r²SCAN+rVV10 run on rhombohedral Pd3Ge4 [R-3m, rhombohedral] finished: density of states within about 0.4 eV of the Fermi level = 0.361 states/eV per atom